First-principles data

Crystal & Space group & Method & Result \\
\hline
Rb3Pa2H2O5 & I4/mmm & r²SCAN & R(450 nm) 11 %; R(550 nm) 11 %; R(633 nm) 10 %; R(650 nm) 10 % \\
CsK$_2$LiCl$_4$ & Cmcm, No. 63 & r²SCAN+rVV10 & m$_e$*[001] 0.45 mₑ; m$_e$*[100] 0.45 mₑ; effective mass of electrons along the crystallographic b axis 0.47 mₑ \\